NiFe<sub>2</sub>P [P1], osmium dopant on an iron site (next to 7 Fe, 3 Ni and 4 P), substitution level 1/16 by vdW-DF2 → DOS near E<sub>F</sub> (about ±0.4 eV) 0.814 states/eV per atom, DOS spin polarization near E<sub>F</sub> -22.62 %, total magnetization of the cell 28.07 μB, maximum atom-resolved spin moment 2.220 μB
β1-Cu3Al [Fm-3m], Si substituting for Cu (next to 4 Al and 4 Cu), 1 in 24 by r2SCAN+rVV10 → DOS near E<sub>F</sub> (about ±0.4 eV) 0.249 states/eV per atom
RhIr<sub>2</sub> (0001) surface [P-3m1], film 19.8 angstroms in thickness by vdW-DF → DOS near E<sub>F</sub> (about ±0.2 eV) 1.341 states/eV per atom
Al<sub>3</sub>P<sub>2</sub>Sb (1 0 0) surface [Imm2], film 12.1 angstroms in thickness by DFT (PBEsol) → ionization potential 5.41 eV